At the hybrid DFT (HSE06) level, Sr2CdSb2 (Cmc21, orthorhombic) (+0.5% uniaxial deformation along [001]) shows a maximum first-shell bond length around antimony of 3.443 Å and an average strain perpendicular to the loading direction of -0.117 %.
According to hybrid DFT (HSE06), Al8P5Sb3 (Pm, monoclinic) (ε_biax = +2.25% in the (010) plane) has a maximum first-shell bond length around antimony of 2.709 Å and an out-of-plane strain normal to (010) of -1.248 %.
According to DFT (r2SCAN), Ba2AgAuSb2 (Pc, monoclinic) (-0.5% uniaxial deformation along [100]) has a maximum first-shell bond length around antimony of 2.784 Å and an average strain perpendicular to the loading direction of 0.140 %.
At the DFT (r2SCAN) level, AgSbS (C2/m, monoclinic) (under 1.5 GPa) shows a maximum first-shell bond length around antimony of 2.499 Å and a ΔV/V of -5.429 %.
At the HSE06+D3 level, stibnite Sb2S3 (Pnma) (+1% uniaxial strain along [001]) shows a maximum first-shell bond length around antimony of 2.817 Å and an average strain perpendicular to the loading direction of -0.264 %.
At the hybrid DFT (HSE06) level, Ga2Al2P3Sb (C2, monoclinic) (under 3 GPa) shows a maximum first-shell bond length around antimony of 2.578 Å and a ΔV/V of -3.484 %.
At the r²SCAN+D3(BJ) level, SbO2At (Cmcm, orthorhombic) (ε_biax = +2% in the (001) plane) shows a maximum first-shell bond length around antimony of 2.093 Å and an out-of-plane strain normal to (001) of -0.978 %.
According to DFT (r2SCAN), InAlPSb (Pmm2, orthorhombic) (under 6 GPa) has a maximum first-shell bond length around antimony of 2.703 Å and a ΔV/V of -7.811 %.
At the DFT (r2SCAN) level, BaCaBeSb2 (Cmc21, orthorhombic) (ε_biax = +1.6% in the (100) plane) shows a maximum first-shell bond length around antimony of 2.739 Å and an out-of-plane strain normal to (100) of -1.008 %.
At the hybrid DFT (HSE06) level, Ga5P4Sb (Imm2, orthorhombic) (ε_biax = +1% in the (100) plane) shows a maximum first-shell bond length around antimony of 2.635 Å and an out-of-plane strain normal to (100) of -0.485 %.
According to DFT (r2SCAN), In5SnSb3Te (P1, triclinic) (-3.6% uniaxial deformation along [010]) has a maximum first-shell bond length around antimony of 2.843 Å and an average strain perpendicular to the loading direction of 1.085 %.
According to r²SCAN+D3(BJ), Sb4Se3 (Pnma, orthorhombic) (under 1.5 GPa) has a maximum first-shell bond length around antimony of 2.880 Å and a ΔV/V of -9.349 %.
At the hybrid DFT (HSE06) level, SrCaCdAsSb (Cmc21, orthorhombic) (-1% uniaxial deformation along [100]) shows a maximum first-shell bond length around antimony of 3.391 Å and an average strain perpendicular to the loading direction of 0.327 %.
At the DFT (r2SCAN) level, B4PAsSb2 (Amm2, orthorhombic) shows a maximum first-shell bond length around antimony of 2.254 Å.
According to DFT (r2SCAN), Mo3AlGa2Sb3 (Fmm2, orthorhombic) (ε_biax = -2.4% in the (100) plane) has a maximum first-shell bond length around antimony of 2.881 Å and an out-of-plane strain normal to (100) of 0.937 %.